First-principles data

Task: estimate the PET-MAD-S 1.6 (machine-learned potential) result for Ga₃PAs₂ (P3m1) (fixed In₃PAs₂ cell).
Answer: Voigt–Reuss–Hill shear modulus 31.89 GPa, Young's modulus (Voigt–Reuss–Hill average) 66.97 GPa, elastic stiffness coefficient c11 68.81 GPa, elastic stiffness coefficient c12 4.15 GPa, elastic stiffness coefficient c13 1.44 GPa and elastic stiffness coefficient c33 71.55 GPa